Computed values

We ran r²SCAN+rVV10 on a polar o-phase (Pca21) ZrO2 (111) layer between two grounded Pt (111) contacts (6 cation layers thick, fcc Pt strained to match the film, abrupt interfaces, single domain, polarization referenced to cubic fluorite) (remark: this method missed its lab check; includes any change in the interface's bonding) and found that its change in electron barrier height on polarisation reversal (pointing away from the electrode minus towards it) is 0.09 eV, its electron barrier change ΔΦ_n upon switching, scaled to the thick-film limit (polarization away from the electrode minus toward it) is 0.09 eV and its λ_eff of the electrode/film interface is 0.012 angstrom.
We ran r²SCAN on a Ga atom (bonded to 4 O; 3.93 Å from the defect) at interstitial H (charge +1; as a hydroxyl; nearest metals In at 2.5 Å, Zn at 2.5 Å, Zn at 2.5 Å, Ga at 2.9 Å and In at 3.2 Å) in amorphous In-Ga-Zn-O (In:Ga:Zn = 1:1:2) (remark: such values missed their lab check; a learned potential made the glass) and found that its ⁷¹Ga quadrupolar coupling constant C_Q is 12.8 MHz and its asymmetry parameter of the nuclear quadrupole interaction is 0.74.
When the reaction [C2H3O2]* + Zr(NMe2)4 → NMe2* + [C2H3O2]Zr(NMe2)3* (Zr(NMe2)4 = tetrakis(dimethylamido)zirconium) at a full inhibitor layer of acetic acid (bound by AcOH → C2H3O2* + ½ H2; 5.6 per nm²) on clean TiN(100) (slab cell with a surface area of 1.78 nm²) is calculated with rev-vdW-DF2//r²SCAN+rVV10 (remark: not checked against measurements; a higher saddle may lie on the way; an unconfirmed saddle; its electronic state is in doubt), the E_TS − E_IS, with the adsorbed state as initial state (IS) is 2.27 eV.
We ran ωB97X-D3(BJ) on gaseous TaF5(SMe2) (name: (dimethyl sulfide)pentafluorotantalum) and found that its shortest center-to-ligand Ta-F distance is 1.859 angstrom, its max. central atom-ligand distance d(Ta-F) is 1.898 angstrom, its distance between Ta and S is 2.675 angstrom, its smallest angle between two Ta–F bonds at the same Ta atom is 89 degrees, its maximum F-Ta-F angle is 165 degrees and its narrowest F–Ta–S angle is 81 degrees.
When an ordered alloy with yttrium at a site fraction x = 1/6 on the aluminum sublattice of AlN in P63mc (hexagonal wurtzite, P31m-symmetric Al5YN6 cell with no net charge, stretched along [0001], free of lateral and shear stress) is calculated with r²SCAN (remark: not checked against measurements; earlier instabilities weren't tested), the ideal tensile strength (first maximum of the true stress) is 32.9 GPa, the engineering tensile strain at peak stress is 14.3 % and the change in ideal tensile strength relative to the pure host is -23.0 %.
When gaseous Mg(OH)(OiPr)⁺ (doublet, cation of: hydroxo(isopropoxo)magnesium) is calculated with ωB97X-D3(BJ), the shortest center-to-ligand Mg-O distance is 1.723 angstrom, the max. central atom-ligand distance d(Mg-O) is 1.920 angstrom and the bond angle ∠(O–Mg–O) is 176 degrees.
We ran r²SCAN on an O atom (bonded to 3 In and 1 Zn; 3.74 Å from the defect) at an O vacancy (charge 0; the missing O was bonded to 2 In and 3 Zn; nearest metals Zn at 1.7 Å, In at 2.0 Å, Zn at 2.2 Å, Zn at 2.6 Å and In at 2.6 Å) in amorphous In-Zn oxide (In:Zn = 1:1) (remark: not checked against measurements; a learned potential made the glass; with the core hole its sign may differ) and found that its initial-state O 1s core-level shift (CLS) from the mean O binding energy in the defect-free film is 0.29 eV and its initial-state O 1s core-level shift (CLS) from the same atom's binding energy in the pristine structure is -0.20 eV.
We ran HSE on Co substituting for Ga (Co_Ga) in beta-Ga2O3 (charge -1, spin 3/2, on the Ga site with 6 O at a mean 2.00 Å, about Cs symmetry, nucleus: Ga with 6 O at 1.89 to 2.12 Å, 3.02 Å from the atom with the most spin, mean of 2 alike) (remark: the isotropic part lacks core polarization) and found that its smallest-magnitude principal value of the ⁶⁹Ga hyperfine tensor is -3.87 MHz, its ⁶⁹Ga A-tensor eigenvalue of intermediate magnitude is -5.47 MHz and its gallium-69 hyperfine parameter along the principal axis of strongest coupling is -5.75 MHz.
We ran PBE0-D3(BJ)//ωB97X-D3(BJ) on the dissociative (e,2e) reaction of gas-phase MnH(CO)5 leading to neutral Mn(CO)5 and the H⁺ ion (remark: not checked against measurements) and found that its 0 K thermochemical threshold energy is 16.30 eV.
We ran HSE on one added water molecule (whole or as two hydroxyls) in amorphous In-Zn oxide (In:Zn = 1:3) (mean over sites beside voids, Fermi level at the conduction band minimum, against water vapour) (remark: a learned potential made the glass; not checked against measurements, and a related check on crystals missed; without dispersion; the sites that gave a value needn't be typical) and found that its formation energy (charge 0, as a whole molecule) is -0.27 eV.
When NH* → H* + N* on Ir(111) is calculated with RPBE//rev-vdW-DF2, the activation energy (E_a) relative to the adsorbed reactant state is 1.20 eV.
We ran HSE on vanadium and nitrogen co-doped monoclinic Hf0.5Zr0.5O2 (P21/c) with cation-site and anion-site dopant fractions of 12.5% and 6.25% respectively (no applied stress, one SQS realization with cell contents Hf14Zr14V4O60N4) (remark: not checked against measurements) and found that its calculated band gap (counting any defect levels) is 3.8 eV.
When the band of the symmetric N-H stretch of weakly hydrogen-bonded NH2 bonded to Si (the higher in wavenumber of 2 such; 2 modes per cell) at the reacting site before the step N-H* + Hf(NEtMe)4 → N-Hf(NEtMe)3* + HNEtMe on alpha-cristobalite SiO2 (101) surface carrying 4.9 × 10¹⁴ NH2/cm² (A_cell = 1.6 nm²) is calculated with rev-vdW-DF2 (remark: one of several forms of this termination), the mean bond distance of the stretching bonds is 1.026 angstrom.
We ran a collision-limit estimate on CCSD(T)//PBE0-D3(BJ) on the gas-phase reaction Mg(CF3)Cl → MgCl + CF3 (remark: not checked against measurements) and found that its upper limit of log10 k∞ (k∞ in s⁻¹) at 200 °C is -11.9, its upper limit of log10 k∞ (k∞ in s⁻¹) at 300 °C is -6.8 and its upper limit of log10 k∞ (k∞ in s⁻¹) at 400 °C is -3.1.
We ran optB88-vdW on rev-vdW-DF2 geometries on an ordered monolayer of the alcohol C8H18O (R-OH → RO* + H*, R = octyl, H* on a surface anion) on bare Cu2O(111) (3.23 molecules per nm², 1 per cell) (remark: this kind of calculation missed its lab check; such changes were mostly too negative; a non-stoichiometric surface may be more stable; protons moved, so the layer isn't quite the equation's product; includes a rearrangement of the surface) and found that its work function change upon coating (vacuum level shift, no band bending) is -1.91 eV.
We ran TASK on r²SCAN geometries on Ge (Fd-3m) doped with 0.781 at.% substitutional N (3.4×10²⁰ cm⁻³) (non-SOC calculation, ordered array of neutral impurities, host at its undoped r2SCAN lattice constants, conduction band edge defined at L) (remark: not checked against measurements) and found that its energy shift on doping of the lowest component of the split conduction band minimum is -0.045 eV, its unfolding weight of the lowest-energy CBM sublevel is 78 %, its doping-induced shift of the second-lowest level of the split conduction band edge is 0.223 eV and its spectral weight of the first excited sublevel of the split conduction band minimum (CBM) is 9 %.
When the gas-phase reaction HfCl4 + Si(NH2)(OSiH3)3 → Hf(NHSi(OSiH3)3)Cl3 + HCl (second reactant: a molecular model of an amino group on oxide; surface modeled: silicon oxynitride) is calculated with collision-limit rate theory on ωB97M-V//ωB97X-D3(BJ) (remark: not checked against measurements; no saddle was found, and the real rate may be far lower; the pair has a much lower bound form, so the molecule may stay on the site instead; the new group bends back onto the metal, which a surface may not allow; a second search found a slower path, over a saddle), the decadic logarithm of an upper limit on the probability that a collision results in reaction at 100 °C in the high-pressure limit is -5.5, the decadic logarithm of an upper limit on the probability that a collision results in reaction at 200 °C in the high-pressure limit is -4.9, the decadic logarithm of an upper limit on the probability that a collision results in reaction at 300 °C in the high-pressure limit is -4.5 and the decadic logarithm of an upper limit on the probability that a collision results in reaction at 400 °C in the high-pressure limit is -4.3.
When nickeline (NiAs) in P63/mmc is calculated with r²SCAN (remark: the lattice has imaginary phonons at 295 K in one or more functionals), the unit-cell parameter a is 3.603 angstrom and the unit-cell edge length c is 5.011 angstrom. Experiment gives it a = 3.619, c = 5.035 Å (NiAs type).
We ran PBE0-D3(BJ) on the gas-phase reaction AlMe2Cl(C2H4) → AlMe2Cl + C2H4 (remark: a ligand is only loosely held) and found that its d(Al-C) to the leaving ligand in the reactant is 2.589 angstrom, its sum of Wiberg-Mayer bond orders to the leaving ligand is 0.26, its net Bader charge on the leaving group in the reactant is 0.01 e and its electronic dissociation energy to frozen fragments is 61 kJ/mol.
We ran r²SCAN on an O atom (bonded to 2 In and 2 Ga; 2.58 Å from the defect) at an O vacancy holding one H (charge +1; as H on metal; the missing O was bonded to 1 In and 3 Ga; nearest metals Ga at 1.8 Å, In at 2.0 Å, Ga at 2.5 Å, Ga at 2.7 Å and Ga at 3.0 Å) in a-In-Ga-O (cation ratio In:Ga = 1:1) (remark: not checked against measurements; a learned potential made the glass; without the cell's charged background, about 0.2 eV higher per unit of positive charge; with the core hole its sign may differ) and found that its initial-state O 1s core-level shift (CLS) from the mean O binding energy in the defect-free film is 0.27 eV and its initial-state O 1s core-level shift (CLS) from the same atom's binding energy in the pristine structure is 0.17 eV.
We ran LDA on cubic rocksalt (B1) ZnO with 33.3% cadmium substitution on the cation sublattice (no applied stress, one SQS realization with cell contents Zn32Cd16O48) (remark: the same calculation in r2SCAN+rVV10 missed its lab check) and found that its energy relative to the wurtzite-type (B4) structure is 148.8 meV per formula unit.
We ran ωB97M-V//ωB97X-D3(BJ) on gaseous HfCl2(dmp) (name: dichloro(3-dimethylaminopropyl)hafnium) (remark: not checked against measurements) and found that its EA_adiab is 0.54 eV.
When the reaction Al(CH3)3* + RhCl(PF3)2* → Al(CH3)3Cl* + Rh(PF3)2* on Al/Rh-terminated RhAl(110) is calculated with harmonic transition-state theory on RPBE//rev-vdW-DF2 (remark: a pose with a barely broken bond is lower; only an estimate, as no saddle converged), the log₁₀(k_−1/s⁻¹), reverse step, per site with θ = 1 for each reacting adsorbate, T = 300 °C is 5.2.
We ran TASK on r²SCAN+rVV10 geometries on 2H-MoTe2 (P63/mmc) substitutionally doped with phosphorus to 5.4×10²⁰ cm⁻³ (2.08% of the tellurium sites) (bulk layered structure, periodically repeated neutral impurities, r2SCAN+rVV10 lattice of the pure host, spin-orbit coupling not included) (remark: not checked against measurements; its carriers are neither clearly free nor bound) and found that its energy of the conduction valley at K relative to the band edge (undoped host) is 0.027 eV, its change on doping in the energy of the conduction valley at K relative to the band edge is -0.044 eV and its depth of the valence valley at K below the valence band edge (undoped host) is 0.038 eV.